First-principles data

We ran r2SCAN+rVV10 on PbLa2Se4 in I-42d and found that its density is 7.04 g/cm³, its energy above competing phases is 9 meV/atom and its cohesive energy is 5.06 eV/atom.
As measured, MgCl2 (R-3m) has a density of 2320 kg/m³ (hexagonal, 298 K) and a cohesive energy of 3.5666 eV per atom (298.15 K, atomisation enthalpy at 298 K). When α-MgCl2 in R-3m is calculated with r2SCAN+rVV10, the density is 2.38 g/cm³, the energy above competing phases is -1063 meV/atom and the cohesive energy is 3.71 eV/atom.
When the lanthanum yttrium iodide La6YI in P-6m2 is calculated with r2SCAN+rVV10, the density is 5.94 g/cm³, the energy above competing phases is 31 meV/atom, the cohesive energy is 4.19 eV/atom and the states at Fermi level is 0.87 per eV per atom.
We ran r2SCAN on the lanthanum silver aluminum sulfide LaAg2AlS4 in I-42m and found that its density is 4.90 g/cm³, its energy above competing phases is 62 meV/atom and its cohesive energy is 4.35 eV/atom.
We ran r2SCAN+rVV10 on BaTeO3 in P2_1/m and found that its density is 5.67 g/cm³, its energy above competing phases is -23 meV/atom and its cohesive energy is 4.81 eV/atom.
As measured, K2Pb2O3 (cubic, I213) has a density of 5.98 g/cm³. We ran r2SCAN on the potassium lead oxide K2Pb2O3 in R32 and found that its density is 5.69 g/cm³, its energy above competing phases is 37 meV/atom and its cohesive energy is 3.65 eV/atom.
As measured, NbSbO4 (Pna21) has a density of 5.68 g/cm³ (stibiocolumbite). We ran r2SCAN on NbSbO4 in Pna2_1 and found that its density is 5.66 g/cm³, its energy above competing phases is -32 meV/atom and its cohesive energy is 5.69 eV/atom.
Measurements on SrMoO4 (I41/a) find a density of 4.662 g/cm³ (298 K). When the strontium molybdenum oxide SrMoO4 in I4_1/amd is calculated with r2SCAN, the density is 4.09 g/cm³, the energy above competing phases is 39 meV/atom and the cohesive energy is 5.86 eV/atom.
When BiTeI (P3m1) is measured, the density is 6.91 g/cm³. We ran r2SCAN+rVV10 on BiTeI in Pnma and found that its density is 6.79 g/cm³ and its cohesive energy is 2.50 eV/atom.
As measured, SrCdSnSe4 (orthorhombic) has a density of 5.196 g/cm³ (X-ray density). When the strontium cadmium tin selenide SrCdSnSe4 in Ama2 is calculated with r2SCAN+rVV10, the density is 5.17 g/cm³, the energy above competing phases is -2 meV/atom and the cohesive energy is 3.59 eV/atom.
We ran PBEsol on NaLi2Br3 in Cmc21 and found that its density is 2.81 g/cm³.
When the titanium manganese boride Ti2MnB2 in P4/mbm is calculated with r2SCAN, the density is 5.54 g/cm³, the cohesive energy is 5.74 eV/atom and the states at Fermi level is 0.259 per eV per atom.
When Heusler LaCu2In is calculated with r2SCAN, the density is 7.86 g/cm³, the energy above competing phases is 66 meV/atom, the cohesive energy is 3.82 eV/atom and the states at Fermi level is 0.35 per eV per atom.
When the lanthanum magnesium beryllium silicide La5Mg2Be4Si6 in Pmmm is calculated with r2SCAN, the density is 4.45 g/cm³ and the cohesive energy is 4.48 eV/atom.
We ran r2SCAN on NiZnAl2 intermetallic in Fm-3m and found that its density is 5.67 g/cm³, its energy above competing phases is 199 meV/atom, its cohesive energy is 3.53 eV/atom and its states at Fermi level is 0.32 per eV per atom.
We ran r2SCAN on AcScSe2S in Cmcm and found that its density is 6.00 g/cm³, its energy above competing phases is 7 meV/atom and its cohesive energy is 5.39 eV/atom.
When the ytterbium titanium nitride YbTiN2 in R-3m is calculated with r2SCAN, the density is 9.17 g/cm³, the energy above competing phases is -59 meV/atom, the cohesive energy is 5.89 eV/atom and the states at Fermi level is 0.37 per eV per atom.
We ran r2SCAN+rVV10 on Ba2PdTiO5 in P4/mmm and found that its density is 6.70 g/cm³ and its cohesive energy is 5.90 eV/atom.
We ran r2SCAN on Li2Th(CN2)3 in P6_322 and found that its density is 3.92 g/cm³ and its cohesive energy is 5.79 eV/atom.
We ran r2SCAN on the lithium scandium fluoride LiScF4 in I4/mcm and found that its density is 3.42 g/cm³, its energy above competing phases is 35 meV/atom and its cohesive energy is 5.39 eV/atom.
When LiZn3 in Cmcm is calculated with r2SCAN, the density is 6.05 g/cm³, the energy above competing phases is 40 meV/atom, the cohesive energy is 1.62 eV/atom and the states at Fermi level is 0.22 per eV per atom.
We ran r2SCAN on the tungsten cobalt phosphide WCoP2 in P6_3/mmc and found that its density is 9.68 g/cm³, its energy above competing phases is -33 meV/atom, its cohesive energy is 5.37 eV/atom and its states at Fermi level is 0.47 per eV per atom.
When the lanthanum aluminum germanide LaAl2Ge2 in P-3m1 is calculated with r2SCAN, the density is 4.99 g/cm³, the energy above competing phases is -34 meV/atom, the cohesive energy is 4.32 eV/atom and the states at Fermi level is 0.35 per eV per atom.
When Hf3Zr3RuIn2 intermetallic in P-62m is calculated with r2SCAN, the density is 9.70 g/cm³, the energy above competing phases is 58 meV/atom, the cohesive energy is 5.60 eV/atom and the states at Fermi level is 1.13 per eV per atom.
We ran r2SCAN+rVV10 on Hg3Ta2O2F8 in C2/m and found that its density is 6.56 g/cm³ and its cohesive energy is 4.75 eV/atom.
When Ti3Mo2In intermetallic in P4/mmm is calculated with r2SCAN, the density is 7.36 g/cm³, the energy above competing phases is 36 meV/atom, the cohesive energy is 4.82 eV/atom and the states at Fermi level is 0.81 per eV per atom.
We ran r2SCAN on Li2ReRuP2 in P-4m2 and found that its density is 6.49 g/cm³, its cohesive energy is 4.53 eV/atom and its states at Fermi level is 0.519 per eV per atom.
We ran r2SCAN on enargite-type Cu3PSe4 and found that its density is 5.47 g/cm³, its energy above competing phases is -23 meV/atom and its cohesive energy is 3.35 eV/atom.
Measurements on Cs3BiCl6 (C2/c) find a density of 3.64 g/cm³ (298 K). We ran r2SCAN+rVV10 on Cs3BiCl6 in Fm-3m and found that its density is 3.36 g/cm³, its energy above competing phases is 93 meV/atom and its cohesive energy is 3.16 eV/atom.
When CaPdH2 in P4/mmm is calculated with r2SCAN+rVV10, the density is 5.21 g/cm³, the energy above competing phases is 16 meV/atom, the cohesive energy is 3.45 eV/atom and the states at Fermi level is 0.25 per eV per atom.
Measurements on LiTiO2 (Fm-3m) find a density of 3.8 g/cm³ (powder, cubic, disordered Li and Ti). We ran PBEsol on layered LiTiO2 and found that its density is 4.08 g/cm³ and its states at Fermi level is 0.39 per eV per atom.
When ZrNb7 intermetallic in P4/mmm is calculated with r2SCAN, the density is 8.25 g/cm³, the cohesive energy is 6.30 eV/atom and the states at Fermi level is 1.509 per eV per atom.